Within r²SCAN+U+rVV10, MoPbSbO$_4$ (P4$_2$/m) is found to have a mean surface energy of the equilibrium morphology of 0.92 J/m^2, a Wulff area fraction of the main facet family of 38 %, a flatness of the equilibrium crystal shape of 1, a crystal elongation from the Wulff construction of 1.13, a Wulff shape sphericity Ψ of 0.94 and a formation energy of a 5 nm nanoparticle of -1.516 eV atom⁻¹.
B$_5$C$_2$N$_5$ (P2/c) was studied in HSE06 hybrid DFT, where its calculated minimum direct band gap equals 1.99 eV.